Computed values

ordered PtS$_{1.5}$Se$_{0.5}$ (C2/m), two-dimensional structure, 1L / HSE06+D3 / cleavage energy E$_{cl}$: 0.28 J m-2
Sn$_{3}$Ge$_{4}$ (Cm), neutral missing Ge atom (v$_\text{Ge}$) (site 4 of 8), 42 atoms/cell / PBEsol / mean density of states in a window of roughly ±0.4 eV centred on E$_{F}$: 0.197 states/eV per atom
Ti$_{6}$NiAl$_{2}$ (P$\bar{6}$2m) / r²SCAN+rVV10 / mean density of states in a window of roughly ±0.4 eV centred on E$_{F}$: 1.007 states/eV per atom
KRhTe$_{2}$ (R3m), Mn atom occupying a Rh lattice site (Mn$_\text{Rh}$), sublattice concentration 1/7 / PBEsol / substitution energy E$_{sub}$: 0.95 eV
(100)-oriented Fe$_{8}$Ir surface (I4/mmm), 8.5-Å-thick slab / PET-OMat-S (machine-learned potential) / surface energy per unit area: 2.55 J m-2
Rb2CaThSe4 (P2/m), Gd substituting for Th, 1 in 4 / mBEEF (remark: doubtful) / net μ$_{spin}$ per cell: 6.299 Bohr magnetons / max. atomic spin moment m$_{s}$: 6.845 Bohr magnetons
Nb5SiAs2 (C2/c), neutral Si vacancy, 32-atom cell / rev-vdW-DF2 / mean density of states in a window of roughly ±0.4 eV centred on E$_{F}$: 0.574 states/eV per atom
Nb3Mo2Ru, (010) film, about 14 Å thick ({110} on the underlying cubic axes), with Pt for the outermost Ru / r2SCAN (remark: doubtful) / mean density of states in a window of roughly ±0.2 eV centred on E$_{F}$: 0.681 states/eV per atom
(11$\bar{2}$0)-oriented ordered In$_{0.5}$Al$_{0.5}$Se surface (R3m), 3.7-Å-thick slab / HSE06 / electron affinity (EA): 4.61 eV
Hf2Pt3S7Se3, neutral Se vacancy (site 1 of 3) in a sheet, 30-atom cell, from the pure elements / r2SCAN (remark: doubtful: it includes the strain energy of another functional's geometry) / formation energy: 2.90 eV
V$_{2}$RhGa (I4/mmm) / TASK / mean density of states in a window of roughly ±0.4 eV centred on E$_{F}$: 0.603 states/eV per atom
Ta$_{4}$AlS$_{8}$ (F$\bar{4}$3m), Br atom occupying a S lattice site (Br$_\text{S}$) (3-fold site), x_Br = 3.12% / r2SCAN (remark: doubtful: the cells may differ in a second way, such as a distortion that only some of them made, so their differences needn't come from the stated change) / mean density of states in a window of roughly ±0.4 eV centred on E$_{F}$: 0.267 states/eV per atom
(10$\bar{1}$0)-oriented NaGeSb surface (P6$_{3}$mc), 13.9-Å-thick slab / MS-PBEl / calculated bandgap energy: 0.00 eV
(100)-oriented HfPt$_{8}$ surface (I4/mmm), 16.8-Å-thick slab / PBEsol / calculated bandgap energy: 0.00 eV
(110)-oriented Mg$_{3}$PtAu$_{2}$ surface (P4/mmm), 6.7-Å-thick slab / r²SCAN+SOC / work function φ: 4.18 eV
Pd2Ni3GeSi3 (Amm2) / optB88-vdW (remark: doubtful: it includes the strain energy of another functional's geometry) / E$_{f}$: -0.29 eV per atom
(10$\bar{1}$0)-oriented CoNi$_{2}$Zn surface (R$\bar{3}$m), 5.8-Å-thick slab / PBEsol / surface energy per unit area: 2.19 J m-2
U3Si (I4/mcm), Ge substituting for Si, 12.5% Ge / TM / mean density of states in a window of roughly ±0.4 eV centred on E$_{F}$: 2.149 states/eV per atom
In$_{2}$AlAs$_{3}$ (C222$_{1}$), Si atom occupying an As lattice site (Si$_\text{As}$) (next to 2 Al and 2 In), sublattice concentration 1/12 / optB86b-vdW (remark: doubtful: it includes the strain energy of another functional's geometry) / substitution energy E$_{sub}$: 1.64 eV
Ga$_{3}$NP$_{2}$ (I$\bar{4}$m2), neutral missing P atom (v$_\text{P}$), 30 atoms/cell / r2SCAN / calculated largest eigenvalue gap in the neighborhood of the Fermi level: 0.675 eV / calculated E$_{LUMO}$ − E$_{HOMO}$: 0.000 eV
Sn5Se7 (C2/m) / WC (remark: doubtful) / mean density of states in a window of roughly ±0.4 eV centred on E$_{F}$: 0.273 states/eV per atom
W$_{3}$VS$_{5}$Se$_{3}$ (P3m1), neutral H interstitial (H$_\text{i}$), 36 atoms/cell / r2SCAN / mean density of states in a window of roughly ±0.4 eV centred on E$_{F}$: 0.097 states/eV per atom / degree of spin polarisation around E$_{F}$: -21.78 % / net μ$_{spin}$ per cell: 1.745 Bohr magnetons / max. atomic spin moment m$_{s}$: 0.501 Bohr magnetons
LiCuIn$_{4}$AsPS$_{4}$ (Pmn2$_{1}$) / r2SCAN / V/N: 23.6 Å^3/atom
Sc4TaPN4 (Immm) / PBEsol / V/N: 12.2 Å^3/atom